DFT results

gaseous Se2 (name: diselenium) was studied in binary-encounter-Bethe (BEB) theory on Hartree-Fock orbitals with an ωB97M-V threshold (remark: not checked against measurements), where its maximum total ionisation cross section by electron impact equals 8.63 Å² and its peak position of the electron-impact ionization cross section equals 54 eV.
gaseous Rh(O2CH)2 (name: bis(formato)rhodium) was studied in binary-encounter-Bethe (BEB) theory on Hartree-Fock orbitals with an ωB97M-V threshold (remark: not checked against measurements; Hartree-Fock's electronic state may differ from DFT's), where its maximum total ionisation cross section by electron impact equals 13.0 Å² and its peak position of the electron-impact ionization cross section equals 98 eV.
gaseous BH2Ph (name: phenylborane) was studied in binary-encounter-Bethe (BEB) theory on Hartree-Fock orbitals with an ωB97M-V threshold (remark: not checked against measurements), where its maximum total ionisation cross section by electron impact equals 14.8 Å² and its peak position of the electron-impact ionization cross section equals 73 eV.
gaseous MoO2(Me-amd) (name: (N,N'-dimethylacetamidinato)dioxomolybdenum) was studied in binary-encounter-Bethe (BEB) theory on Hartree-Fock orbitals with an ωB97M-V threshold (remark: not checked against measurements; Hartree-Fock's electronic state may differ from DFT's), where its maximum total ionisation cross section by electron impact equals 19.7 Å² and its peak position of the electron-impact ionization cross section equals 85 eV.
Within binary-encounter-Bethe (BEB) theory on Hartree-Fock orbitals with an ωB97M-V threshold, gaseous Te(NH2)2 (name: diamidotellurium) (remark: not checked against measurements) is found to have a maximum total ionisation cross section by electron impact of 10.1 Å² and a peak position of the electron-impact ionization cross section of 66 eV.
Within binary-encounter-Bethe (BEB) theory on Hartree-Fock orbitals with an ωB97M-V threshold, gaseous ReO2(NH2) (name: amidodioxorhenium) (remark: not checked against measurements; Hartree-Fock's electronic state may differ from DFT's) is found to have a maximum total ionisation cross section by electron impact of 9.25 Å² and a peak position of the electron-impact ionization cross section of 88 eV.
Within binary-encounter-Bethe (BEB) theory on Hartree-Fock orbitals with an ωB97M-V threshold, gaseous ZnMe(OMe) (name: methoxo(methyl)zinc) (remark: not checked against measurements) is found to have a maximum total ionisation cross section by electron impact of 10.2 Å² and a peak position of the electron-impact ionization cross section of 84 eV.
gaseous IrCl(PF3)2 (name: chlorobis(trifluorophosphine)iridium) was studied in binary-encounter-Bethe (BEB) theory on Hartree-Fock orbitals with an ωB97M-V threshold (remark: not checked against measurements; Hartree-Fock's electronic state may differ from DFT's), where its maximum total ionisation cross section by electron impact equals 17.5 Å² and its peak position of the electron-impact ionization cross section equals 97 eV.